{"compound": "KMo3O9", "space_group": "Cm", "method": "r²SCAN+rVV10", "total magnetic moment per atom [μ_B/atom]": 0.00}
{"compound": "NaOH (sodium hydroxide)", "space_group": "Cm, no. 8", "method": "GW (G₀W₀@r²SCAN)", "calculated E_gap [eV]": 7.25}
{"compound": "potassium nitrate phase II", "method": "DFT (r2SCAN)", "crystallographic density D_x [g/cm^3]": 2.16, "energy relative to competing phases [meV per atom]": -144, "E_coh [eV atom⁻¹]": 3.89, "lab value": "density = 2.105 g/cm³ (niter, aragonite type, 299 K, X-ray), cohesive energy = 1804.1 kJ/mol (enthalpy of atomisation at 298.15 K)"}
{"compound": "Ga2 Mg2 S3 Se2", "space_group": "P-3m1, no. 164", "method": "r²SCAN+rVV10", "volume per atom [Å³ per atom]": 21.3}